cubic Ir (Fm-3m, #225), decohesion at a (111) layer of sulfur atoms substituting for iridium, sulfur sheet concentration 3.91/nm², equivalent to 1 in every 4 primitive planar cells, neutral supercell, split at an interlayer distance of 2.22 Å; DFT (r2SCAN) (remark: not checked against measurements); rigid ΔW_sep per S atom (doped minus pure crystal): -1.65 eV; peak tensile stress in unrelaxed cleavage: 32.8 GPa; change in peak cohesive stress (σ_max − σ_max,pure)/σ_max,pure: -22.7 %